{"formula": "ordered In0.25Al0.75As", "sg": "#215", "case": "N at an interstitial site (N_i), ordered alloy", "xc": "HSE06", "remark": "a lower state may be missing; this method missed its lab check on levels", "emission width at 300 K (electron capture at charge 0) [eV]": 0.41}
{"formula": "ordered Mg0.75Cd0.25Te", "sg": "#215", "case": "Au incorporated on the Mg sublattice (AuMg), ordered alloy", "xc": "DD-RSH-CAM", "remark": "this method missed its lab check on levels", "emission width at 300 K (electron capture at charge 0) [eV]": 0.28}
{"formula": "luzonite Ga0.75Al0.25As", "sg": "#215", "case": "W at an interstitial site (W_i), ordered alloy", "xc": "DD-RSH-CAM", "remark": "a lower state may be missing; this method missed its lab check on levels", "emission width at 300 K (hole capture at charge 0) [eV]": 0.21}
{"formula": "cristobalite-like GeSe2", "sg": "I-42d", "case": "interstitial Au", "xc": "HSE06", "remark": "a lower state may be missing; this method missed its lab check on levels", "emission width at 300 K (hole capture at charge 0) [eV]": 0.49}
{"formula": "ordered AlSb0.125As0.875", "sg": "#216", "case": "Ru at an interstitial site (Ru_i), ordered alloy", "xc": "DD-RSH-CAM", "remark": "a lower state may be missing; this method missed its lab check on levels", "emission width at 300 K (electron capture at charge +1) [eV]": 0.23}
{"formula": "ordered In0.125Al0.875N", "sg": "#8", "case": "Ir incorporated on the In sublattice (IrIn), ordered alloy", "xc": "HSE06", "emission width at 300 K (hole capture at charge 0) [eV]": 0.53}
{"formula": "rutile MgF2", "sg": "P42/mnm", "case": "Ba on Mg's site", "xc": "HSE06", "emission width at 300 K (electron capture at charge +1) [eV]": 1.07}
{"formula": "rutile GeO2", "sg": "P42/mnm", "case": "W on Ge's site", "xc": "HSE06", "emission width at 300 K (electron capture at charge +2) [eV]": 0.67}
{"formula": "ScAl7N8", "sg": "Cm", "case": "Pd on Sc's site, an ordered alloy", "xc": "HSE06", "emission width at 300 K (hole capture at charge -1) [eV]": 0.52}
{"formula": "ordered Ga0.25Al0.75P", "sg": "#215", "case": "As incorporated on the Ga sublattice (AsGa), ordered alloy", "xc": "HSE06", "emission width at 300 K (hole capture at charge 0) [eV]": 0.26}
{"formula": "ordered ZnSe0.25S0.75", "sg": "#215", "case": "Fe incorporated on the Zn sublattice (FeZn), ordered alloy", "xc": "DD-RSH-CAM", "remark": "this method missed its lab check on levels", "emission width at 300 K (electron capture at charge +1) [eV]": 0.35}
{"formula": "tetragonal perovskite TiBaO3", "case": "Mn at an interstitial site (Mn_i)", "xc": "DD-RSH-CAM", "remark": "the perfect host is probably unstable at 0 K; a lower state may be missing; this method missed its lab check on levels", "emission width at 300 K (hole capture at charge +2) [eV]": 0.80}
{"formula": "MgZn7Se8", "sg": "F-43m", "case": "Bi on Mg's site, an ordered alloy", "xc": "DD-RSH-CAM", "emission width at 300 K (hole capture at charge 0) [eV]": 0.42}
{"formula": "HfSiO4", "sg": "#141", "case": "Mn incorporated on the Si sublattice (MnSi)", "xc": "HSE06", "remark": "this method missed its lab check on levels", "emission width at 300 K (electron capture at charge 0) [eV]": 0.91}
{"formula": "Al7BN8", "sg": "#8", "case": "C at an interstitial site (C_i), ordered alloy", "xc": "DD-RSH-CAM", "remark": "a lower state may be missing; this method missed its lab check on levels", "emission width at 300 K (hole capture at charge +1) [eV]": 0.93}
{"formula": "Ga7AlAs8", "sg": "F-43m", "case": "Cr on Ga's site, an ordered alloy, on the 4a site with 4 As neighbours at a mean 2.46 Å", "xc": "HSE06", "remark": "this method missed its lab check on levels", "emission width at 300 K (electron capture at charge 0) [eV]": 0.20}
{"formula": "CdI2-type HfS2", "case": "Bi incorporated on the Hf sublattice (BiHf)", "xc": "DD-RSH-CAM", "remark": "may be too shallow; a less sure level; this method missed its lab check on levels", "emission width at 300 K (electron capture at charge 0) [eV]": 0.31}
{"formula": "Al5Y3O12 garnet", "case": "Re incorporated on the Y sublattice (ReY)", "xc": "HSE06", "emission width at 300 K (electron capture at charge +2) [eV]": 0.66}